Computed values

Within RPBE//r2SCAN+rVV10, the reaction GeCl2(g) → GeCl2* (addition to dangling bonds; the Ge atom bridges the two sites) at the two atoms of the upper terrace's last dimer (bare Si and bare Si) on otherwise H-covered Si(001)-2×1 with rebonded SB steps (4.73 nm² cell) (remark: not checked against measurements; one of the step's bonds has already formed) is found to have an adsorption energy before reaction (negative if bound) of -0.57 eV.